Crystal	System	Functional	Remark	E_f + Em (lowest formation energy, long-range migration barrier), q = +2 [eV]
oxygen vacancy, low-density amorphous InGaZnO4, 5.24 g/cc	Δμ = 0 relative to ½O2, EF = CBM, sample 5 with 168 atoms	DD-PBE0	a learned potential made the glass; not checked against measurements; corrected for the glass's own relaxation	5.31